Calculated properties

When trigonal ordered Ga₀.₅Al₀.₅As (#156) is calculated with r2SCAN meta-GGA, the formation energy from the elements is -0.5 eV per atom.

When tetragonal Cd₂HgS₃ (#119) (+2% biaxial strain in the (001) plane, other dimensions held) is calculated with r2SCAN meta-GGA, the nearest-neighbor distance averaged over all atoms is 2.585 angstrom, the shortest Cd nearest-neighbour distance is 2.581 angstrom and the longest Cd bond length in the first coordination shell is 2.584 angstrom.

We ran PET-OMat-S (machine-learned potential) on trigonal HfRuN₂ (#156) (remark: doubtful: the cells may differ in a second way, such as a distortion that only some of them made, so their differences needn't come from the stated change) and found that its formation energy from the elements is -0.4 eV per atom.

We ran GGA-PBEsol on Cs2LiGaH4F2 (C2/m) (+2% uniaxial strain along [001]) and found that its cell volume per atom is 16 Å^3/atom.